First-principles data

Ti2RuCu [P4mm]
functional: AM05
formation energy: -0.19 eV/atom

VN (vanadium mononitride) [P63/mmc]
functional: PET-OMAD-S (machine-learned potential)
formation energy: -1.35 eV/atom
experiment: VN (cubic, Fm-3m): formation enthalpy -217.1 kJ/mol (298 K)

PbGeNAs [P3m1]
functional: PET-OMat-S (machine-learned potential)
formation energy: 0.21 eV/atom

CoTiGe2Si2 [R3m]
functional: DFT (PBE)
formation energy: -0.28 eV/atom

ScAlO3 (scandium aluminate) [Cc]
functional: DFT (PBE)
formation energy: -3.17 eV/atom

Bi2SnMg [R3m]
functional: DFT (PBEsol)
formation energy: 0.00 eV/atom

Al2InBSb4 [P3m1]
functional: MS2
remark: doubtful: it includes the strain energy of another functional's geometry
formation energy: 0.15 eV/atom

WNbSSe3 [P3m1]
functional: PBE+D3(BJ)
formation energy: -0.79 eV/atom

Al10WNb [R-3]
functional: r2SCAN meta-GGA
formation energy: -0.23 eV/atom

B32 CdLi
functional: PET-OMat-S (machine-learned potential)
formation energy: -0.27 eV/atom

Bi2K [Fd-3m]
functional: DFT (PBE)
remark: doubtful
formation energy: -0.29 eV/atom

SnGe3Si8 [P3m1]
functional: SevenNet-l3i5 (machine-learned potential)
formation energy: 0.07 eV/atom

Mn3Nd3Sb4 [Fdd2]
functional: DFT (PBE)
formation energy: -0.44 eV/atom

In3BP2As2 [Pmm2]
functional: LAK
formation energy: -0.17 eV/atom

IrCu [R-3m]
functional: DFT (PBEsol)
formation energy: 0.11 eV/atom

Sn5SrBa4O15 [P4/mmm]
functional: DFT-LDA
formation energy: -2.55 eV/atom

Ag5PdSn2 [Pmm2]
functional: r2SCAN meta-GGA
formation energy: -0.07 eV/atom

ε-InSe [P-6m2]
functional: r2SCAN meta-GGA
remark: doubtful: it includes the strain energy of another functional's geometry
formation energy: -0.67 eV/atom
experiment: InSe (phase not stated): formation enthalpy -118 kJ/mol (powder, 298.15 K, uncertainty 13 kJ/mol, auxiliary data not documented, oxygen combustion calorimetry)

Co4GePt [P-6m2]
functional: DFT (PBE)
formation energy: 0.03 eV/atom

TiHfCN [R3m]
functional: PET-OMat-S (machine-learned potential)
formation energy: -1.38 eV/atom

Sn2Hf3Se6Te4 [P3m1]
functional: DFT-LDA
remark: doubtful: it includes the strain energy of another functional's geometry
formation energy: -0.76 eV/atom

PbHgSe2 [P3m1]
functional: PET-MAD-S 1.6 (machine-learned potential)
formation energy: -0.34 eV/atom

WS3 (tungsten trisulphide) [P-421m]
functional: DFT-LDA
remark: doubtful: it includes the strain energy of another functional's geometry
formation energy: -0.15 eV/atom

MnRb5Si2 [P63/mmc]
functional: DFT (PBE)
formation energy: 0.29 eV/atom